DFT results

Formula & Space group & Functional & Remark & Basal-plane ρ_e-ph at 300 K [μΩ-cm] & Phonon-limited electrical resistivity ρ_c at 300 K [μΩ-cm] & Electron-phonon coupling constant λ & Electron mean free path at 300 K [nm] \\
\hline
HfZrMoN₃ & P6̄m2, #187 & PBEsol & doubtful & 135.1 & 171.2 & 1.452 & 1.303 \\